DFT results

- Co4NbTi5 (No. 123): PET-OMat-S (machine-learned potential) elastic constant C44 62.07 GPa, Poisson's ratio (Hill average) 0.351, longitudinal speed of sound in a polycrystal 5.666 km/s, transverse speed of sound in a polycrystal 2.716 km/s, elastic Debye temperature 376.4 K
- Pt2Rh4Sc2B (No. 139): HSE06 density of states within about 0.4 eV of the Fermi level 0.526 states/eV per atom
- TaRuAu (I4mm), (110) surface, 4.7 Å film: r2SCAN mean distance to the nearest neighbour 2.508 Å, distance between the film's outermost nuclei 2.595 Å, shortest distance between two atoms 2.367 Å
- Al3InPAs3 (11-20) surface (No. 160), film thickness 4.1 Å: r2SCAN surface energy 0.65 J/m2
- ZnCoRhMn (110) surface (No. 216), film thickness 4.1 Å: LDA calculated band gap 0.00 eV
- NiHfSc (001) surface (No. 62), film thickness 7.6 Å: mBEEF (remark: doubtful: it includes the strain energy of another functional's geometry) surface energy 1.78 J/m2
- Hg7STe6 (No. 119), Au-on-Hg substitution (AuHg) (site 4 of 4), 1-in-14 replacement: r2SCAN (remark: doubtful) net spin moment of the cell 0.333 μB, largest spin moment on one atom 0.048 μB
- SnCa2Te3 (11-20) surface (No. 164), film thickness 4.5 Å: PBEsol calculated band gap 2.13 eV
- Au2RuY3 (No. 123): PET-OMat-S (machine-learned potential) elastic constant C44 35.89 GPa, Poisson's ratio (Hill average) 0.326, longitudinal speed of sound in a polycrystal 3.821 km/s, transverse speed of sound in a polycrystal 1.943 km/s, elastic Debye temperature 231.0 K
- HfTiGe (P-62m): rVV10 density of states within about 0.4 eV of the Fermi level 0.634 states/eV per atom
- TiV2O5 (010) surface (No. 63), film thickness 9.6 Å: HSE06 mean distance to the nearest neighbour 1.884 Å, distance between the film's outermost nuclei 8.862 Å, shortest distance between two atoms 1.789 Å
- GaIn5P2Sb4 (No. 25), Mg-on-In substitution (MgIn) (site 4 of 5), 1-in-10 replacement: rMS-RPBEl (remark: doubtful: it includes the strain energy of another functional's geometry) substitution energy 0.09 eV
- GaSr4Si3 (No. 25), Ge-on-Si substitution (GeSi) (site 1 of 3), 1-in-12 replacement: AM05 (remark: doubtful: it includes the strain energy of another functional's geometry) substitution energy -0.29 eV
- CoBaO3 (010) surface (No. 63), film thickness 9.6 Å: HSE06 electron affinity 2.89 eV
- RuScBa2O6 (No. 225), neutral Sc self-interstitial (Sc_i), simulation box of 30 atoms: r²SCANh (remark: not the ground state) calculated gap between filled and empty levels 0.639 eV, net spin moment of the cell 6 μB, largest spin moment on one atom 1.738 μB
- Ir4Y2Ge3Si (No. 115), neutral Ir vacancy (VIr) (site 1 of 3), simulation box of 30 atoms: r²SCAN+SOC density of states within about 0.4 eV of the Fermi level 0.467 states/eV per atom
- hexagonal Ga2S3 (P61), Cu substituting for Ga (site 1 of 2), 1 in 12: rVV10 (remark: doubtful: it includes the strain energy of another functional's geometry) substitution energy 2.04 eV
- SrPtTeO6 (P312): HSE06 energy of formation -1.45 eV/atom
- Co3Si (010) surface (No. 63), film thickness 11.0 Å: PBEsol mean distance to the nearest neighbour 2.318 Å, distance between the film's outermost nuclei 9.421 Å, shortest distance between two atoms 2.292 Å
- Ga2Ta4N (100) surface (No. 55), film thickness 3.6 Å: HSE06 density of states within about 0.2 eV of the Fermi level 0.757 states/eV per atom
- MgCd4Se2Te3 (R3m), (11-20) surface, 6.7 Å film: HSE06 mean distance to the nearest neighbour 2.688 Å, distance between the film's outermost nuclei 5.067 Å, shortest distance between two atoms 2.589 Å
- RhZr2Mg (No. 99), neutral Rh vacancy (VRh), simulation box of 32 atoms: EV93 density of states within about 0.4 eV of the Fermi level 0.640 states/eV per atom
- PdCa2 (No. 189): r2SCAN lattice constant a 7.923 Å, lattice constant c 4.457 Å, density 3.836 g/cm³, mean distance to the nearest neighbour 3.082 Å, shortest distance between two atoms 2.987 Å
- GaIn4N5 (No. 160), neutral F interstitial (F_i), simulation box of 30 atoms: LDA net spin moment of the cell 1.009 μB, largest spin moment on one atom 0.861 μB
- Pd2PtZr (001) surface (No. 63), film thickness 4.6 Å: r2SCAN density of states within about 0.2 eV of the Fermi level 0.610 states/eV per atom
- Ga2Co2Ge (10-10) surface (No. 164), film thickness 10.2 Å: r2SCAN mean distance to the nearest neighbour 2.371 Å, distance between the film's outermost nuclei 9.097 Å, shortest distance between two atoms 2.271 Å
- La8As3P3N (No. 166), Se-on-P substitution (SeP), 1-in-6 replacement: r2SCAN density of states within about 0.4 eV of the Fermi level 0.569 states/eV per atom
- Ga3In2As2Sb3 (No. 8), Sn-on-As substitution (SnAs) (next to 4 Ga), 1-in-6 replacement: r2SCAN lattice constant a 14.43 Å, lattice constant b 4.324 Å, lattice constant c 10.64 Å, mean distance from the doped site to its 4 nearest neighbours 2.624 Å, change in volume per atom 1.495 %
- B6PAs3Sb2 (No. 156), Se-on-As substitution (SeAs) (site 1 of 3), 1-in-12 replacement: LDA calculated gap between filled and empty levels 0.000 eV
- Ga2Ni2ScLa (10-10) surface (No. 164), film thickness 3.7 Å: HSE06 (remark: doubtful: it includes the strain energy of another functional's geometry) surface energy 1.59 J/m2
- Ge5Si3C2 (010) surface (No. 44), film thickness 3.6 Å: PBEsol (remark: doubtful) density of states within about 0.2 eV of the Fermi level 0.298 states/eV per atom
- Ni4Co2Fe (No. 160): MACE-MPA-0 (machine-learned potential) energy of formation 0.01 eV/atom